{"compound": "TlC2O2", "space_group": "C2/m", "method": "HSE06, on the structure from r2SCAN, of the electrons alone, at long wavelengths", "birefringence in HSE06": 0.450, "refractive index in HSE06": 2.000}
{"compound": "CsAu3S2", "space_group": "P-3m1", "method": "HSE06, on the structure from r2SCAN+rVV10, of the electrons alone, at long wavelengths", "birefringence in HSE06": 0.360, "refractive index in HSE06": 2.279}
{"compound": "SnCN2", "space_group": "R-3m", "method": "HSE06, on the structure from r2SCAN, of the electrons alone, at long wavelengths", "birefringence in HSE06": 1.105, "refractive index in HSE06": 2.652}
{"compound": "LiZnAs", "space_group": "P63mc", "method": "HSE06, on the structure from r2SCAN, of the electrons alone, at long wavelengths", "birefringence in HSE06": 0.148, "refractive index in HSE06": 3.333}
{"compound": "hydrophilite (calcium chloride)", "method": "HSE06, on the structure from r2SCAN+rVV10, of the electrons alone, at long wavelengths", "birefringence in HSE06": 0.022, "refractive index in HSE06": 1.627, "expt.": "refractive index 1.52 (at 589 nm, 298 K)"}
{"compound": "barium chlorite", "space_group": "C2/m", "method": "HSE06, on the structure from r2SCAN, of the electrons alone, at long wavelengths", "birefringence in HSE06": 0.270, "refractive index in HSE06": 1.675}
{"compound": "SrThN2", "space_group": "R-3m", "method": "HSE06, on the structure from r2SCAN+rVV10, of the electrons alone, at long wavelengths", "birefringence in HSE06": 0.212, "refractive index in HSE06": 2.532}